Calculated properties

[PET-MAD-S 1.6+D3(BJ) (machine-learned potential)] Cd₂SeTe [Cm, monoclinic], (010) facet, 6.7 Å thick: E_surf = 0.40 J/m^2
[PBEsol] Ru₃PtNi₂ intermetallic [Pmma, orthorhombic], (100) facet, 7.4 Å thick: E_surf = 2.78 J/m^2
[HSE06] Hf₅In intermetallic [P6̄2m, hexagonal], (101̄0) facet, 14.1 Å thick (remark: doubtful: it includes the strain energy of another functional's geometry): E_surf = 2.23 J/m^2
[PBEsol] Sr2ZrTiO6 [I4/m], (100) surface, 5.6 Å film: E_surf = 1.00 J/m^2
[r2SCAN+SOC] α-WP₂, (110) facet, 8.7 Å thick (remark: doubtful: it includes the strain energy of another functional's geometry): E_surf = 1.36 J/m^2
[r2SCAN+SOC] ScRh₆Ga₅ intermetallic [Cmmm, orthorhombic], (010) facet, 6.4 Å thick: E_surf = 1.62 J/m^2
[HSE12s] Ti₅CN₄ [I4/mmm, tetragonal], (001) facet, 10.6 Å thick (remark: doubtful: it includes the strain energy of another functional's geometry): E_surf = 1.63 J/m^2
[SevenNet-l3i5 (machine-learned potential)] indium tin antimonide (InSnSb) [P3m1, trigonal], (112̄0) facet, 4.3 Å thick: E_surf = 0.25 J/m^2
[PET-MAD-S 1.6 (machine-learned potential)] Pt5Ge2 [C2/c], (001) surface, 11.1 Å film (remark: doubtful): E_surf = 1.82 J/m^2
[HSE06] MoPt₄ intermetallic [I4/mmm, tetragonal], (110) facet, 5.8 Å thick (remark: doubtful: it includes the strain energy of another functional's geometry): E_surf = 2.46 J/m^2
[r2SCAN+SOC] lanthanum gallium aluminum germanide (La₂GaAl₂Ge) [P6̄m2, hexagonal], (112̄0) facet, 4.3 Å thick (remark: doubtful: it includes the strain energy of another functional's geometry): E_surf = 1.21 J/m^2
[PET-OMat-S (machine-learned potential)] Hf₃MnIr₂ intermetallic [P4/mmm, tetragonal], (110) facet, 6.9 Å thick: E_surf = 1.79 J/m^2
[PBEsol] thallium gold iodide (TlAuI₆) [C2/m, monoclinic], (010) facet, 11.2 Å thick: E_surf = 0.08 J/m^2
[PBEsol] cobalt chromium phosphide (CoCrP₂) [P2₁/m, monoclinic], (001) facet, 17.3 Å thick: E_surf = 2.24 J/m^2
[HSE06] Sc₃Zn₇Ga₂ intermetallic [C2/m, monoclinic], (100) facet, 12.7 Å thick (remark: doubtful: it includes the strain energy of another functional's geometry): E_surf = 1.08 J/m^2
[vdW-DF-C09] SrMg2Pt [Cmcm], (001) surface, 4.1 Å film (remark: doubtful: it includes the strain energy of another functional's geometry): E_surf = 1.03 J/m^2
[rev-vdW-DF2] Ti3Rh [Cmcm], (001) surface, 4.4 Å film (remark: doubtful: it includes the strain energy of another functional's geometry): E_surf = 2.15 J/m^2
[HSE12] Y3Fe4Ga4 [I-43m], (001) surface, 7.3 Å film (remark: doubtful: it includes the strain energy of another functional's geometry): E_surf = 1.38 J/m^2
[PET-MAD-S 1.6 (machine-learned potential)] InBP₂ [R3m, rhombohedral], (112̄0) facet, 5.4 Å thick: E_surf = 0.35 J/m^2
[WC] Zr₅Ru₄Cu intermetallic [P4/mmm, tetragonal], (110) facet, 9.1 Å thick (remark: doubtful: it includes the strain energy of another functional's geometry): E_surf = 2.27 J/m^2
[HSEsol+SOC] LaBrI₂ [P2₁/m, monoclinic], (001) facet, 15.0 Å thick (remark: doubtful: it includes the strain energy of another functional's geometry): E_surf = 0.07 J/m^2
[r2SCAN] Ag₃In₂Sn₂ intermetallic [C2/m, monoclinic], (001) facet, 9.6 Å thick: E_surf = 0.41 J/m^2
[PBEsol] MoPt₃Pd₃ intermetallic [P6₃/m, hexagonal], (0001) facet, 9.0 Å thick: E_surf = 1.99 J/m^2
[BLYP] LaYIrGa intermetallic [Amm2, orthorhombic], (010) facet, 4.2 Å thick (remark: doubtful: it includes the strain energy of another functional's geometry): E_surf = 0.71 J/m^2
[rev-vdW-DF2] NbRh2Al3 [P4/mmm], (110) surface, 10.4 Å film (remark: doubtful: it includes the strain energy of another functional's geometry): E_surf = 2.11 J/m^2
[rigid-ion Morse (force field)] lithium oxide (Li₂O) [P4₂/mnm, tetragonal], (101) facet, 12.4 Å thick: E_surf = 0.74 J/m^2
[PBEsol] PtNi3 [C2/m], (010) surface, 3.9 Å film: E_surf = 2.52 J/m^2
[PBEsol] CuSnSbSe₃ [P2₁/m, monoclinic], (110) facet, 10.7 Å thick: E_surf = 0.27 J/m^2
[PET-MAD-S 1.6 (machine-learned potential)] MgLaAu₄Zn₂ intermetallic [R3̄m, rhombohedral], (101̄0) facet, 3.9 Å thick: E_surf = 1.01 J/m^2
[vdW-DF] strontium osmium oxide (SrOs₂O₆) [P3̄1m, trigonal], (112̄0) facet, 10.6 Å thick (remark: doubtful: it includes the strain energy of another functional's geometry): E_surf = 0.98 J/m^2
[HSE06] Ra2SrPo3 [P-3m1], (10-10) surface, 8.7 Å film (remark: doubtful: it includes the strain energy of another functional's geometry): E_surf = 0.54 J/m^2
[r2SCAN] HgC₄N₂H₄Br₂ [C2/m, monoclinic], (100) facet, 17.9 Å thick: E_surf = 0.06 J/m^2